ordered PbS₀.₂₅Se₀.₅Te₀.₂₅ (space group C2/m, no. 12), (001) in-plane biaxial strain of +0.75%
functional: DFT (r2SCAN)
d_max from S to its first coordination shell: 3.074 Å
perpendicular strain ε_⊥ along the (001) normal: -0.577 %

ordered Y₂GeSe₀.₅S₀.₅ (space group R3m, no. 160)
functional: DFT (PBEsol)
enthalpy of formation: -1.36 eV/atom

Pt₃Ni₄Sn (space group C2/m, no. 12)
functional: PET-OMat-S (machine-learned potential)
enthalpy of formation: -0.17 eV/atom

MnPt₄Zn (space group P4/mmm, no. 123)
functional: DFT (LDA)
remark: not the ground state; doubtful: it includes the strain energy of another functional's geometry
enthalpy of formation: -0.27 eV/atom

CuTa₂O₆ (space group P4₂/mnm, no. 136), -4.5% strain along [110], no Poisson relaxation
functional: DFT (PBEsol)
magnetic moment per atom: 0.11 μ_B/atom

CaMgZnSi₂ (space group I4̄m2, no. 119)
functional: hybrid DFT (HSE06)
lowest zone-center optical phonon frequency (negative if imaginary): 69.03 cm⁻¹

CuGaTe₂ (space group Pm, no. 6), ε_biax = +1.6% in the (001) plane, all other strains zero
functional: DFT (LDA)
electronic DOS in a window of about ±0.2 eV centered on the Fermi energy: 0.038 states/eV per atom

InGa₃N₃Sb (space group Cm, no. 8), (001) in-plane biaxial strain of +1.2%
functional: DFT (PBEsol)
average volume per atom: 18.7 Å³ per atom

Cd2HfTiO6 (space group R3), +3% uniaxial strain along [0001]
functional: N12
average electron effective mass: 1.08 m_e

YCrO₃ (space group Pnma, no. 62), ε_[100] = +1.6%, uniaxial
functional: r²SCAN+rVV10
remark: not the ground state
magnetic moment per atom: 0.60 μ_B/atom

NaCuIn2Se2Te2 (space group C2)
functional: hybrid DFT (HSE06)
computed direct gap E_g,dir: 1.214 eV

Sr3MoO6 (space group C2/m), -1.5% uniaxial strain along [010]
functional: DFT (r2SCAN)
average volume per atom: 14.8 Å³ per atom

ordered InTe₀.₅S₀.₅ (space group Ima2, no. 46), (001) in-plane biaxial strain of +1.2%
functional: DFT (PBEsol)
elastic strain energy: 1.298 meV per atom
average in-plane stress (σ_xx + σ_yy)/2 (tensile > 0): 0.617 GPa

TiRh₂Al₅ (space group Cm, no. 8)
functional: TM
electronic DOS in a window of about ±0.2 eV centered on the Fermi energy: 0.519 states/eV per atom

NaZn2AlSe4 (space group I-42m)
functional: WC
remark: doubtful: it includes the strain energy of another functional's geometry
enthalpy of formation: -0.79 eV/atom

LiTaOsSn (space group F4̄3m, no. 216)
functional: MS0
enthalpy of formation: -0.34 eV/atom

BaFe4InO7 (space group F-43m)
functional: DFT (r2SCAN)
remark: not the ground state
average volume per atom: 13.3 Å³ per atom

GaAlNBi (space group Pmn2₁, no. 31), (010) in-plane biaxial strain of +1.2%
functional: r²SCAN+D3(BJ)
average volume per atom: 20.1 Å³ per atom

CS₂ (space group Pa3̄, no. 205), under an applied pressure of 2 GPa
functional: DFT (LDA)
enthalpy relative to the P42/mnm phase: -10.90 meV per atom

Ta₄FeCu₃ (space group Pmmm, no. 47), in the Hf₄FeCu₃ lattice
functional: DFT (r2SCAN)
electronic DOS in a window of about ±0.2 eV centered on the Fermi energy: 0.711 states/eV per atom
spin polarisation near the Fermi level: 33.80 %
maximum local spin moment: 1.993 Bohr magnetons

C₂H₆Cu (space group P2₁/c, no. 14)
functional: MS1
computed bandgap: 0.00 eV

Nb3W3Ga2 (space group R32)
functional: DFT (PBEsol)
electronic DOS in a window of about ±0.2 eV centered on the Fermi energy: 1.014 states/eV per atom

Na₂NiSnO₄ (space group P2/m, no. 10), parallel spins
functional: hybrid DFT (HSE06)
magnetic moment per atom: 0.25 μ_B/atom

PdPtSi₂ (space group P4mm, no. 99)
functional: DFT (PBEsol)
elastic stiffness coefficient c13: 136.2 GPa
elastic stiffness coefficient c33: 387.8 GPa
elastic stiffness coefficient c44: 91.79 GPa
Hill-averaged Poisson ratio: 0.330